Simulation summary

Q: What does r2SCAN+rVV10 give for boron nitride (BN) (space group P63/mmc, no. 194) (layered hexagonal polymorph under tensile loading along [2-1-10], other stresses relaxed)?
A: The gap between the layers (at 12.5% tensile strain) is 3.240 Å, the gap between the layers (at 15% tensile strain) is 3.215 Å, the gap between the layers (at 17.5% tensile strain) is 3.174 Å, the gap between the layers (at 18.8% tensile strain) is 3.188 Å, the gap between the layers (at 20% tensile strain) is 3.168 Å and the gap between the layers (at 22.5% tensile strain) is 3.131 Å.

Task: estimate the optB88-vdW//rev-vdW-DF2 result for Al(CH3)Cl2 adsorbed on Rh(100) (remark: the same calculation in rev-vdW-DF2 missed its lab check; some starts fell apart, so it may be short-lived).
Answer: adsorption energy (negative if bound) -2.33 eV and formation energy (against Al(s), CH4(g), HCl(g) and H2(g)) -4.11 eV

Q: What does PBEsol on rescaled r2SCAN geometries give for a free-standing 3.66 nm thick (001) film of Al3Zr (space group I4/mmm) (D023 structure, 25 atomic layers, both faces Al-terminated and cut 2.14 Å above the next Al/Zr layer, 300 K, current along [010]) (remark: not checked against measurements)?
A: The ballistic conductance per width (Fermi level shifted by -0.2 eV) is 19.1 G₀/nm, the ballistic conductance per width (Fermi level shifted by -0.1 eV) is 20.2 G₀/nm, the ballistic conductance per width (Fermi level shifted by +0.1 eV) is 21.6 G₀/nm and the ballistic conductance per width (Fermi level shifted by +0.2 eV) is 23.6 G₀/nm.

Task: estimate the r2SCAN ΔSCF on r2SCAN+rVV10 geometries result for a surface W atom (bonded to O and 10 W, and to C of the adsorbate; 1.1 Å below the adsorbate-free surface's top heavy atom; one of 2 alike) beside the adsorbed product of the step InMe3 → InMe2* + Me* on W(110), with half a layer of O in threefold hollows (2×1) (coverage 0.88 per nm²) (remark: its lab check passed, but had no case like this; the product may have lower forms).
Answer: core-level W 4f7/2 binding energy (from the Fermi level, calibrated to one measured line) 31.61 eV, core-level W 4f7/2 binding-energy shift (relative to the substrate's own line) 0.22 eV, initial-state part of the W 4f7/2 shift (relative to the substrate's own line) 0.31 eV and final-state (screening) part of the W 4f7/2 shift (relative to the substrate's own line) -0.09 eV

Task: estimate the RPBE//r2SCAN+rVV10 result for the reaction OH* + HCOOH → O2CH* + H2O (surface group's replacement) on hydroxylated monoclinic HfO2(-111), with 2.3 terminal OH and 2.3 bridging OH per nm² (1.31 nm² cell) (remark: not checked against measurements; no saddle was found).
Answer: overall barrier (largest rise from any state to a later one, desorption included) 0.55 eV

Task: estimate the hybrid DFT (HSE06) result for the fluorine-aluminum pair (F_i–Al_Ga) in α-gallium nitride (charge 0, spin 1/2, about Cs symmetry, nucleus: Ga with 4 N at 1.88 to 1.95 Å, 1.88 Å from the atom with the most spin) (remark: this charge is never the stable one).
Answer: quadrupole coupling eQVzz/h of ⁶⁹Ga 18.8 MHz, field-gradient asymmetry η 0.59, net spin on the atom (in its Voronoi cell) -0.005 electrons, net s spin on the atom (in its PAW sphere) -0.006 electrons, net p spin on the atom (in its PAW sphere) -0.012 electrons and net d spin on the atom (in its PAW sphere) 0.010 electrons

Task: estimate the harmonic transition-state theory on rev-vdW-DF2 result for the surface reaction IrF6_ads → IrF5_ads + F_ads on Ir(211) with 3.7 × 10¹⁴ cm⁻² of preadsorbed B (lateral cell area: 1.09 nm²) (remark: this method missed its lab check on clean surfaces' barriers; may be too fast, as any rise to the separated fragments isn't counted; further bonds break past the saddle).
Answer: log10 of the forward rate constant in s⁻¹ (200 °C) 12.2, log10 of the forward rate constant in s⁻¹ (300 °C) 12.4, log10 of the forward rate constant in s⁻¹ (400 °C) 12.6 and log10 of the reaction probability per collision from the gas (300 °C) 0.0

Q: What does r2SCAN+rVV10 give for the etch step (*O)SiF3 + CHF3(g) → *OCHF2 + SiF4(g) (CHF3 breaking the last Si-O back bond; once the site has reacted with 2 HF) on amorphous SiO2 with 4.1 F per nm² (at the Si that starts bonded to F at 1.56, F at 1.57, F at 1.57 and O at 1.60 Å, whose 1.60 Å bond breaks, 1.45 nm² cell) (remark: one edge is a state of the slab's back; one patch of a glass that a learned potential made; one site of one small amorphous model; the surface is metastable, as it has a lower form)?
A: The calculated gap of the thin slab with its surface states (before the step) is 6.56 eV, the calculated gap of the thin slab with its surface states (at the transition state) is 2.71 eV and the calculated gap of the thin slab with its surface states (after the step, with any gaseous product gone) is 6.59 eV.

Q: What does DFT (r2SCAN) give for vacancy-mediated migration of rhenium in tungsten carbide (WC) (space group P-6m2, no. 187) (replacing tungsten, with a tungsten-site vacancy as its partner)?
A: The Bader charge of Re (in the lowest state) is 1.08 e, the magnetic moment of Re (in the lowest state) is 0 μB, the relaxation volume (in the lowest state) is -3.5 Å³ and the shortest Re-C distance (in the lowest state) is 2.18 Å.

Q: What does PBE0-D3(BJ)/SMD//B3LYP-D4 give for aqueous-phase scission of the zirconium–oxygen bond in Zr(OH)3-OZr(OH)3 (a molecular model for ZrO2) by the F⁻ ion (no additional explicit H2O molecules, 1 mol/L etchant, path in which the incoming group first binds to the metal) (remark: this method missed its lab check; the change with temperature is unreliable; the metal has fewer neighbors than in many solids, so may react far more easily than its film; the metal may hold too few waters; with so few waters the barrier may be far off; ωB97M-V's barriers on metals are below measured ones; forms with a further bridge, which can be much lower, were left out)?
A: The log10 of the Eyring rate per bond in s⁻¹ (80 °C, 1 mol/L of etchant) is -0.1.

Q: What does HSE06 ΔSCF on r2SCAN+rVV10 geometries give for an N atom (bonded to 2 C and Hf; one of 4 alike) of intact adsorbed Hf(NMe2)4 on β-Si3N4(10-10) with 4.5 NH2 and 4.5 NH per nm² (coverage 0.76 per nm²) (remark: not checked against measurements)?
A: The core-level N 1s binding-energy shift (relative to N bonded to 2 C and Hf in gaseous Hf(NMe2)4) is -2.14 eV.

Task: estimate the RPBE//rev-vdW-DF2 result for the reaction SiH3N(CH3)2* → N(CH3)2* + SiH3* on Si-terminated C54-TiSi2(111) precovered with 4.4 CH3CH(CH3)O per nm² (1.36 nm² cell) (remark: the layer has a lower arrangement that the search missed; the surface itself rearranges; counts from the reactant's rearranged layer; the top may be too high, as its layer is in a higher form than the reactant's; the search may have missed a lower arrangement of the layer; it binds differently on the clean surface; the clean surface's value is doubtful).
Answer: energy of the transition state less that on the clean surface, both relative to the gas 3.96 eV